Calculated properties

We ran GGA-PBEsol on YLuAu6 (Pmm2) and found that its volume is 18.8 Å³/atom. When YZnAl (Imm2) is calculated with GGA-PBEsol, the energy of formation is -0.48 eV/atom. We ran MACE-MPA-0 (machine-learned potential) on Al3Se2 (R-3m) and found that its energy of formation is -0.31 eV/atom. When H₆Na₂NiPd (P-3m1, No. 164) is calculated with r²SCAN, the elastic constant C33 is 219.5 GPa and the elastic constant C44 is 3.63 GPa. We ran r²SCAN on Mg₂PbTe₄Zn (Pm, No. 6) (under uniaxial strain of +1.5% in the [100] direction, other dimensions fixed) and found that its onset of strong absorption (10 per μm) is 2.238 eV, its reflectance at 589 nm is 30.66 %, its refractive index at 589 nm is 3.453, its extinction coefficient at 589 nm is 0.299, its refractive index at 193 nm is 1.506 and its extinction coefficient at 193 nm is 2.146. When Al₃CuTi₂W₁₀ (Fmm2, No. 42) is calculated with r²SCAN, the longest distance from Cu to its first shell of neighbours is 2.787 Å. We ran PET-OMat-S (machine-learned potential) on BFe₅Pb₂ (I4/mcm, No. 140) and found that its energy of formation is 0.35 eV/atom. When CoRbSe₂ (C2/c, No. 15) is calculated with PBEsol+DMFT, the largest lasting moment of a d shell in the paramagnet is 0.601 μB, the largest instantaneous moment of a d shell is 1.638 μB and the mass enhancement of the quasiparticles is 1.602.